antiperovskite Na3TeH by DFT (PBEsol) (remark: without LO-TO splitting) -> ω_max(Γ) 718 cm⁻¹
Ag3Pt2 (R-3m) by r2SCAN meta-GGA (remark: without LO-TO splitting) -> ω_max(Γ) 173 cm⁻¹